DFT results

compound; symmetry; method; remark; result
Ag2CuSbTe4; I-4, No. 82; DFT-PBEsol; -; electronic density of states near the Fermi level (within about 0.2 eV) 0.281 states/eV per atom
VCrPt6; P-6m2, No. 187; DFT (r2SCAN); doubtful: two programs disagree under PBEsol; mean nearest-neighbour distance 2.731 Å